Calculated properties

At the r²SCAN level, an O atom (bonded to 2 In, 1 Ga and 1 Zn; 3.58 Å from the defect) at interstitial H (charge -1; as a hydroxyl; nearest metals Zn at 2.6 Å, Ga at 2.6 Å, Ga at 2.7 Å, In at 3.3 Å and In at 3.3 Å) in non-crystalline In–Ga–Zn oxide with [In]:[Ga]:[Zn] = 1:3:2 (remark: such values missed their lab check; a learned potential made the glass; metals trap two of the electrons, and in HSE06 such forms are almost never as stable as charge +1) shows a quadrupole coupling C_Q of ¹⁷O of 2.14 MHz and a field-gradient asymmetry η of 0.70.
According to LAK on r2SCAN geometries, an O atom (bonded to 1 In and 2 Ga; 3.97 Å from the defect) at an O vacancy holding one H (charge -1; as H on metal; the missing O was bonded to 1 In and 2 Zn; nearest metals Zn at 1.9 Å, In at 2.4 Å, Zn at 2.8 Å, Ga at 3.2 Å and Ga at 3.4 Å) in reduced-density amorphous InGaZnO4 (ρ = 5.24 g cm⁻³) (remark: such values missed their lab check; a learned potential made the glass; metals trap two of the electrons, and in HSE06 such forms are almost never as stable as charge +1) has a quadrupole coupling C_Q of ¹⁷O of 4.91 MHz.